First-principles data

## Heusler Ni2HfAl (space group Fm-3m)
RPBE results
a: 6.146 Å
observed: a = 6.081 Å (Cu2MnAl type)

## Ba-doped polar orthorhombic Hf0.5Zr0.5O2 (Pca2₁) with Ba on 3.12% of cation sites and charge-compensating vacancies on 1.56% of O sites, (001) film at -1% biaxial strain, one quasi-random Zr16Hf15BaO63 cell
LDA results
remark: not checked against measurements
lattice constant a: 5.165 Å
lattice parameter b: 4.949 Å
unit-cell edge c: 5.076 Å